## Ga<sub>5</sub>CoYb (space group #123)
DFT (PBEsol) results
ratio of the largest to the smallest principal resistivity: 1.81
minimum eigenvalue of the electron-phonon resistivity tensor ρ<sub>e</sub>-ph at 300 K: 10.77 μΩ cm
ρ(300 K) for 8 nm × 8 nm wire: 22.7 μΩ cm
electron momentum relaxation time at 300 K (Drude model): 21.8 fs
ħω_p (PBEsol): 4.21 eV
electron-phonon resistivity at 77 K in the Ziman approximation: 2.07 μΩ cm

## Ag<sub>2</sub>Sr (space group #74)
DFT (PBEsol) results
ratio of the largest to the smallest principal resistivity: 1.57
minimum eigenvalue of the electron-phonon resistivity tensor ρ<sub>e</sub>-ph at 300 K: 7.57 μΩ cm
ρ(300 K) for 8 nm × 8 nm wire: 21.9 μΩ cm
electron momentum relaxation time at 300 K (Drude model): 25.4 fs
ħω_p (PBEsol): 4.53 eV
electron-phonon resistivity at 77 K in the Ziman approximation: 1.97 μΩ cm

## L12 Ru<sub>3</sub>Nb
DFT (PBEsol) results
ratio of the largest to the smallest principal resistivity: 1.00
minimum eigenvalue of the electron-phonon resistivity tensor ρ<sub>e</sub>-ph at 300 K: 12.22 μΩ cm
ρ(300 K) for 8 nm × 8 nm wire: 18.7 μΩ cm

## NbTa<sub>2</sub>TiB<sub>4</sub> (space group #25)
DFT (PBEsol) results
ratio of the largest to the smallest principal resistivity: 2.08
minimum eigenvalue of the electron-phonon resistivity tensor ρ<sub>e</sub>-ph at 300 K: 8.44 μΩ cm
ρ(300 K) for 8 nm × 8 nm wire: 23.5 μΩ cm
electron momentum relaxation time at 300 K (Drude model): 25.9 fs
ħω_p (PBEsol): 3.91 eV
electron-phonon resistivity at 77 K in the Ziman approximation: 0.92 μΩ cm

## Ca<sub>2</sub>Na<sub>2</sub>N (space group #166)
DFT (PBEsol) results
ratio of the largest to the smallest principal resistivity: 26.95
minimum eigenvalue of the electron-phonon resistivity tensor ρ<sub>e</sub>-ph at 300 K: 5.22 μΩ cm
ρ(300 K) for 8 nm × 8 nm wire: 17.5 μΩ cm

## Hg<sub>3</sub>Ca (space group #194)
DFT (PBEsol) results
ratio of the largest to the smallest principal resistivity: 1.20
minimum eigenvalue of the electron-phonon resistivity tensor ρ<sub>e</sub>-ph at 300 K: 17.65 μΩ cm
ρ(300 K) for 8 nm × 8 nm wire: 28.3 μΩ cm

## YbNi2P2 (space group I4/mmm)
DFT (PBEsol) results
ratio of the largest to the smallest principal resistivity: 1.90
minimum eigenvalue of the electron-phonon resistivity tensor ρ<sub>e</sub>-ph at 300 K: 6.92 μΩ cm
ρ(300 K) for 8 nm × 8 nm wire: 15.9 μΩ cm
electron momentum relaxation time at 300 K (Drude model): 27.1 fs
ħω_p (PBEsol): 4.22 eV
electron-phonon resistivity at 77 K in the Ziman approximation: 1.29 μΩ cm

## TaW3B4 (space group Pmm2)
DFT (PBEsol) results
ratio of the largest to the smallest principal resistivity: 1.40
minimum eigenvalue of the electron-phonon resistivity tensor ρ<sub>e</sub>-ph at 300 K: 11.16 μΩ cm
ρ(300 K) for 8 nm × 8 nm wire: 20.3 μΩ cm
electron momentum relaxation time at 300 K (Drude model): 9.6 fs
ħω_p (PBEsol): 6.28 eV
electron-phonon resistivity at 77 K in the Ziman approximation: 1.61 μΩ cm

## CuZrGeAs (space group #129)
DFT (PBEsol) results
ratio of the largest to the smallest principal resistivity: 3.86
minimum eigenvalue of the electron-phonon resistivity tensor ρ<sub>e</sub>-ph at 300 K: 13.06 μΩ cm
ρ(300 K) for 8 nm × 8 nm wire: 53.4 μΩ cm

## Zn<sub>5</sub>Au (space group #189)
DFT (PBEsol) results
ratio of the largest to the smallest principal resistivity: 1.86
minimum eigenvalue of the electron-phonon resistivity tensor ρ<sub>e</sub>-ph at 300 K: 4.43 μΩ cm
ρ(300 K) for 8 nm × 8 nm wire: 16.2 μΩ cm
electron momentum relaxation time at 300 K (Drude model): 16.6 fs
ħω_p (PBEsol): 6.78 eV
electron-phonon resistivity at 77 K in the Ziman approximation: 1.21 μΩ cm

## Ni<sub>2</sub>La<sub>2</sub>Te (space group #187)
DFT (PBEsol) results
ratio of the largest to the smallest principal resistivity: 2.83
minimum eigenvalue of the electron-phonon resistivity tensor ρ<sub>e</sub>-ph at 300 K: 88.20 μΩ cm
ρ(300 K) for 8 nm × 8 nm wire: 103.3 μΩ cm